Calculated properties

Within PBEsol+U, ordered Ba$_{0.25}$Sr$_{0.25}$Ca$_{0.5}$TiO$_3$ in I4/mmm (remark: doubtful: it includes the strain energy of another functional's geometry) is found to have an energy of mixing from BaCaTi2O6 and SrCaTi2O6 in the P4/mmm structure of 1.829 meV/atom.